Calculated properties

When TiMnTe4 (space group P-3m1) (+2.25% shear strain between [11-20] and [0001]) is calculated with HSE03, the calculated E_g is 0.00 eV.
We ran vdW-DF3-opt2 on K2LaYO4 (potassium lanthanum yttrium oxide) (space group P2/m) (shear strain of +3.38% between the [010] and [001] directions) and found that its calculated E_g is 3.53 eV.